Compound & Symmetry & System & Theory & Remark & Result & observed \\
\hline
AlN$_4$NaZr$_2$ & Cmcm, No. 63 & (130) surface & r2SCAN+rVV10 & - & γ$_{surf}$ 1.4 J/m² & - \\
C$_6$CdGe$_4$Hf$_{12}$Pb & P-6, No. 174 & - & r2SCAN & - & average volume per atom 16 Å³/atom & - \\
DyRuSi$_2$ & Cmcm, No. 63 & - & PBEsol & - & ρ$_{calc}$ 7.71 g cm⁻³; decomposition energy (negative if stable) 70 meV/atom; D(E$_F$) 0.45 per eV per atom & - \\
TiW3 & Immm & (112) surface & r2SCAN & - & work function φ 4.8 eV & - \\
barium monotelluride & Cmcm, No. 63 & (010) surface & HSE06, as a correction to r2SCAN+rVV10 & the crystal distorts in a learned potential & ionisation energy calculated with HSE06 4.25 eV; HSE06 electron affinity of the most stable surface 2.40 eV & BaTe (cubic, Fm-3m): ionisation energy 4.8 eV (298 K, photoelectric threshold), electron affinity 1.43 eV (298 K) \\
Cs2AgH2I2F3 & C2 & (120) surface & r2SCAN+rVV10 & - & γ$_{surf}$ 0.2 J/m² & - \\
Ir$_2$PtTi$_2$Zn & Cmmm, No. 65 & (311) surface & r2SCAN & - & γ$_{surf}$ 1.6 J/m² & - \\
SiAs2Te4 & P42/m & - & DD-RSH-CAM with spin-orbit coupling & - & calculated bandgap 1.5 eV & - \\